First-principles data

According to r2SCAN+U, Li4PbMnO6 (space group #5) has an elastic stiffness C44 of 36.8 GPa, an elastic stiffness C55 of 43.1 GPa, an elastic stiffness C66 of 60.7 GPa, an elastic stiffness C15 of 13.8 GPa, an elastic stiffness C25 of -27.0 GPa and an elastic stiffness C35 of -11.0 GPa.
According to r2SCAN, CaBi(BF4)F6 (space group #14) has an elastic stiffness C11 of 67.0 GPa, an elastic stiffness C12 of 23.8 GPa, an elastic stiffness C13 of 19.2 GPa, an elastic stiffness C22 of 66.3 GPa, an elastic stiffness C23 of 32.8 GPa and an elastic stiffness C33 of 39.6 GPa.
According to r2SCAN+U+rVV10, MoF5 (space group C2/m) has an elastic stiffness C11 of 42.9 GPa, an elastic stiffness C12 of 14.2 GPa, an elastic stiffness C13 of 5.7 GPa, an elastic stiffness C22 of 42.4 GPa, an elastic stiffness C23 of 7.8 GPa and an elastic stiffness C33 of 30.8 GPa.
According to r2SCAN, CaMg8Al4 (space group #139) has an elastic stiffness C11 of 93.0 GPa, an elastic stiffness C12 of 21.6 GPa, an elastic stiffness C13 of 31.0 GPa, an elastic stiffness C33 of 83.4 GPa, an elastic stiffness C44 of 25.9 GPa and an elastic stiffness C66 of 31.3 GPa.
According to r2SCAN, Sc5TiAl4 (space group #123) has an elastic stiffness C11 of 107 GPa, an elastic stiffness C12 of 60.3 GPa, an elastic stiffness C13 of 72.9 GPa, an elastic stiffness C33 of 98.0 GPa, an elastic stiffness C44 of 92.7 GPa and an elastic stiffness C66 of 78.3 GPa.
At the r2SCAN+U level, V(BF4)2 (space group C2/c) shows an elastic stiffness C46 of -4.0 GPa.
At the r2SCAN+U level, ZnMnF6 (space group P-31c) shows an elastic stiffness C11 of 79.0 GPa, an elastic stiffness C12 of 19.8 GPa, an elastic stiffness C13 of 33.4 GPa, an elastic stiffness C33 of 122 GPa, an elastic stiffness C44 of 45.2 GPa and an elastic stiffness C15 of -7.4 GPa.
According to r2SCAN, Ni5Pt7 (space group Pmm2) has an elastic stiffness C11 of 398 GPa, an elastic stiffness C12 of 129 GPa, an elastic stiffness C13 of 178 GPa, an elastic stiffness C22 of 382 GPa, an elastic stiffness C23 of 179 GPa and an elastic stiffness C33 of 286 GPa.
According to r2SCAN, Ag6Mo10O33 (space group #2) has an elastic stiffness C24 of -3.0 GPa, an elastic stiffness C25 of -0.2 GPa, an elastic stiffness C26 of -2.2 GPa, an elastic stiffness C34 of 0.7 GPa, an elastic stiffness C35 of -2.3 GPa and an elastic stiffness C36 of 4.9 GPa.
According to r2SCAN, CuV2Se4 (space group #6) has an elastic stiffness C44 of 21.6 GPa, an elastic stiffness C55 of 20.1 GPa, an elastic stiffness C66 of 38.4 GPa, an elastic stiffness C15 of 1.9 GPa, an elastic stiffness C25 of -3.4 GPa and an elastic stiffness C35 of 0.0 GPa.
According to r2SCAN, Y2Pt2Ga (space group #15) has an elastic stiffness C11 of 189 GPa, an elastic stiffness C12 of 92.3 GPa, an elastic stiffness C13 of 84.4 GPa, an elastic stiffness C22 of 162 GPa, an elastic stiffness C23 of 97.2 GPa and an elastic stiffness C33 of 145 GPa.
According to r2SCAN, LiO3 (lithium ozonide) (space group #44) has an elastic stiffness C44 of 20.5 GPa, an elastic stiffness C55 of 22.6 GPa and an elastic stiffness C66 of 20.2 GPa.